Calculated properties

[PBE] Hf4Te7Se, two-dimensional structure (remark: doubtful: the cell and its end members may not have kept one structure): mixing enthalpy ΔH_mix with respect to HfSe2 and HfTe2 in the same 2D structure = 1.410 meV/atom
[r2SCAN+rVV10] HfTeSe, sheet (remark: doubtful: the cell and its end members may not have kept one structure): mixing enthalpy ΔH_mix with respect to HfSe2 and HfTe2 in the same 2D structure = 9.697 meV/atom